Computed values

Crystal & Symmetry & Case & Method & Remark & Result \\
\hline
the aqueous cleavage of the Zr-O bond of Zr(OH)F2-OZr(OH)3 (a cluster model of ZrO2) by HF with H3O⁺ & - & 3 further explicit waters, etchant at 1 mol/L, its parts already together, a path on which the metal first binds the new group & ωB97M-V/SMD//B3LYP-D4 & this method missed its lab check; includes the metal's uptake of water; the metal may hold too few waters; forms with a further bridge, which can be much lower, were left out & electronic energy of the post-reaction complex with respect to the separated reactants -231.8 kJ/mol \\
cubic diamond (C) & - & Mg–H complex (Mg$_{\mathrm{C}}$–H$_{\mathrm{i}}$), net spin 2 μB at charge +1 and 1 μB at charge 0 & HISS & such values missed their lab check & emission FWHM at 0 K for electron capture in charge state +1 0.29 eV; emission linewidth at 0 K for hole capture by the 0 charge state 0.16 eV \\
rutile SnO$_{2}$ & - & Hg replacing Sn, charge 0, spin 1, about D2h symmetry, nucleus: Sn with 6 O at 2.04 to 2.07 Å, 3.23 Å from the atom with the most spin, mean of 2 alike & r2SCAN on HSE06 geometries & - & net spin within the atom's Voronoi cell -0.002 electrons \\
monoclinic Ga$_{2}$O$_{3}$ & - & Mg–Sn complex (Mg$_{\mathrm{Ga}}$–Sn$_{\mathrm{Ga}}$), in its lowest form at each charge & HSE06 & the supercell may bias an open shell's anisotropy; not checked against measurements & E$_{f}$(strained) − E$_{f}$(unstrained) for q = +1 at E$_{F}$ = E$_{VBM}$, hydrostatic ΔV/V$_{0}$ = -1.5% 168 meV; E$_{f}$(strained) − E$_{f}$(unstrained) for q = +1 at E$_{F}$ = E$_{VBM}$, hydrostatic ΔV/V$_{0}$ = +1.5% -169 meV; strain-induced shift in formation energy under -2% in-plane biaxial strain on (001), q = +1, E$_{F}$ = E$_{VBM}$ 301 meV; strain-induced shift in formation energy under +2% in-plane biaxial strain on (001), q = +1, E$_{F}$ = E$_{VBM}$ -217 meV; formation energy change ΔE$_{form}$ at the VBM for defect charge +1 (uniaxial stress ∥ [100], -1% strain) 31 meV; formation energy change ΔE$_{form}$ at the VBM for defect charge +1 (uniaxial stress ∥ [100], +1% strain) -28 meV \\
TiN(001)/monoclinic HfO$_{2}$(010)/TiN(001) capacitor & - & Hf atom (bonded to 6 O at 1.97 to 2.48 Å and 1 N at 2.54 Å; bonded to the added O; 2.6 Å into the monoclinic HfO2(010) from the electrode's outer plane) at interstitial O (4.1 Å into the monoclinic HfO2(010) from the electrode's outer plane) in a stack & LAK ΔSCF on r2SCAN geometries & atoms' shifts narrowly missed their lab check; one small model of the interface; the stack has a lower, rebuilt form; includes a wider rearrangement of the stack; atoms move off their sites; without the defect, a final state screened by an electron from the metal, up to 1 eV under the poorly screened one; a final state screened by an electron from the metal, up to 1 eV under the poorly screened one; the frozen core made Hf's shifts 21% too large in test molecules & Hf 4f core-level shift relative to the same atom in the defect-free structure 0.60 eV \\
NiSi & Pnma & free-standing 1.11 nm thick (001) film, 16 atomic layers, both faces Si-terminated and cut 0.59 Å above the next Ni layer, with 5.9 O atoms/nm² adsorbed in an ordered layer on the top face, 300 K, current along [100] & r2SCAN & not checked against measurements & ballistic conductance per unit width for a Fermi level shift of -0.2 eV 6.42 G₀/nm; ballistic conductance per unit width for a Fermi level shift of -0.1 eV 7.07 G₀/nm; ballistic conductance per unit width for a Fermi level shift of +0.1 eV 6.75 G₀/nm; ballistic conductance per unit width for a Fermi level shift of +0.2 eV 7.32 G₀/nm \\
zinc-blende InSb & F-43m & Ca on In's site, with the pure elements as reservoirs & r2SCAN+rVV10 with HSE06 band edges & an unsure finite-size correction; not checked against measurements & defect formation energy at mid-gap -0.01 eV; defect charge state q (E$_{F}$ at midgap) -1 e \\
O diffusion along the Σ7 (321)[-111] symmetric tilt grain boundary in bcc Mo & - & - & r2SCAN & this method missed its lab check & energy difference between substitutional O and the most stable state of O there 1.24 eV; excess energy of O on an interstitial site over the most favorable O configuration there 0.00 eV \\
gas-to-solid reaction Ti(N(CH$_{3}$)$_{2}$)4(g) + 2 SiH$_{2}$Cl$_{2}$(g) → TiSi$_{2}$(s) + 2 HN(CH$_{3}$)$_{2}$(g) + 2 CH$_{3}$NCH$_{2}$(g) + 4 HCl(g) & - & - & r2SCAN+rVV10//rev-vdW-DF2 & this method missed its lab check, putting depositions too far uphill & ΔE$_{el}$ for the reaction 5.82 eV; reaction Gibbs energy at 200 °C with all gaseous species at partial pressures of 1 bar 2.39 eV; reaction Gibbs energy at 300 °C with all gaseous species at partial pressures of 1 bar 1.72 eV; reaction Gibbs energy at 400 °C with all gaseous species at partial pressures of 1 bar 1.06 eV \\
alpha-Al$_{2}$O$_{3}$ & R$\bar{3}$c & Zn–H complex (Zn$_{\mathrm{Al}}$–H$_{\mathrm{i}}$), net spin 2 μB at charge +2 and 1 μB at charge +1 & HISS & it has rearranged away from the named sites; from an extrapolated curve; such values missed their lab check & Franck–Condon shift d$_{FC}$ in charge state +2, from the geometry of charge state +1 1.76 eV \\
calcium- and niobium-codoped wurtzite GaN, with 16.7% and 8.33% of cation sites occupied, respectively & - & stress-free, one quasi-random Ga36Ca8Nb4N48 cell, lowest unconstrained path found for polarization reversal in 48 formula units & HSE06 on r2SCAN+rVV10 geometries & not checked against measurements & switching barrier E$_{b}$ 79.5 meV per formula unit \\
non-crystalline Ga-Zn oxide of metal composition Ga:Zn = 5:1 & - & nearest metal to an H on metal at an O vacancy holding one H (charge -1; with two electrons trapped on metals) & r2SCAN & such values missed their lab check; a learned potential made the glass & mean absolute ⁶⁷Zn quadrupolar coupling constant C_Q over 4 sites where that atom is Zn 21.9 MHz; minimum magnitude of the ⁶⁷Zn quadrupolar coupling constant C_Q over 4 sites where that atom is Zn 13.6 MHz; max abs(C_Q) of ⁶⁷Zn over 4 sites where the atom is Zn 28.6 MHz; 1σ variation over 4 Zn sites in the unsigned ⁶⁷Zn NMR quadrupolar coupling C_Q 6.9 MHz \\
HfO$_{2}$ & Pca2$_{1}$ & La replacing Hf, charge +2, spin 3/2, about C1 symmetry, nucleus: Hf with 7 O at 2.01 to 2.21 Å, 2.19 Å from the atom with the most spin & DD-PBE0 on HSE06 geometries & a lower, rearranged state exists; the ground state is unsure; the defect's images may have set the spin's place; the electron may be partly the host's own & net spin within the atom's Voronoi cell -0.023 electrons \\
gaseous MoCp2(OH) & - & name: bis(cyclopentadienyl)(hydroxo)molybdenum & binary-encounter-Bethe (BEB) theory on G0W0 levels//ωB97X-D3(BJ) & not checked against measurements & total electron-impact ionization cross section Q$_{ion}$(8 eV) 1.01 Å²; total electron-impact ionization cross section Q$_{ion}$(10 eV) 2.33 Å²; total electron-impact ionization cross section Q$_{ion}$(12 eV) 4.50 Å²; total electron-impact ionization cross section Q$_{ion}$(15 eV) 8.37 Å²; total electron-impact ionization cross section Q$_{ion}$(20 eV) 15.3 Å²; total electron-impact ionization cross section Q$_{ion}$(30 eV) 25.0 Å² \\
RhSi & P2$_{1}$3 & (110) slab, B20 structure, 16.6 Å slab, relaxed in the 1×1 cell, cut between atomic planes 0.44 Å apart, with Si outermost on both sides, for the outermost Si atom & r2SCAN & - & outward relaxation relative to the bulk-terminated position -0.13 Å; lateral atomic relaxation from the bulk-truncated position 0.12 Å; net Bader charge 0.60 e; minimum Si-Rh distance 2.388 Å \\
hydrogen interstitial near the heterointerface of an amorphous La$_{2}$O$_{3}$ film on amorphous SiO$_{2}$ & - & 4.2 Å into the amorphous SiO2 from interface 1, bonded to 1 O at charge +1, bonded to 1 Si at charge -1 & HSE06 & one site in one model; a metastable level; not converged with the cell's size; its depth differs with its charge; this method missed its lab check & +1/0 CTL referenced to the VBM of amorphous La$_{2}$O$_{3}$ 4.38 eV; trap level (+1/0) below E$_{C}$ of a-La$_{2}$O$_{3}$ 0.34 eV; +1/0 CTL referenced to the VBM of amorphous SiO$_{2}$ 6.39 eV; trap level (+1/0) below E$_{C}$ of a-SiO$_{2}$ 1.08 eV \\